Q: What does SevenNet-l3i5 (machine-learned potential) give for indium trihydride (InH3) [Pm-3m, No. 221]?
A: The volume is 14.0 Å³ per atom.

Task: estimate the SevenNet-l3i5 (machine-learned potential) result for Al2NP [P3m1, No. 156] (biaxial ε_∥ = -0.5%, (0001) plane).
Answer: volume 14.6 Å³ per atom

Task: estimate the DFT-PBEsol result for Zr2NbV2Re [C2/m, No. 12] (biaxial ε_∥ = -3%, (010) plane).
Answer: volume 16.7 Å³ per atom

Task: estimate the DFT-PBE result for Sr2HfRuO6 [I4/m, No. 87] (biaxial ε_∥ = +1%, (100) plane).
Answer: volume 13.3 Å³ per atom

Q: What does DFT-PBEsol give for GeSi5C5Sn [Cm, No. 8]?
A: The volume is 12.6 Å³ per atom.

Task: estimate the PET-OMAD-S (machine-learned potential) result for GaAlAsSb [P3m1, No. 156] (biaxial ε_∥ = -1%, (0001) plane).
Answer: volume 25.2 Å³ per atom

Q: What does DFT-PBEsol give for GeHf3O8 [R3m, No. 160] (remark: doubtful)?
A: The volume is 27.3 Å³ per atom.

Task: estimate the DFT-PBEsol result for BaZrPb2Se7 [Imma, No. 74] (P = 1.5 GPa).
Answer: volume 29.1 Å³ per atom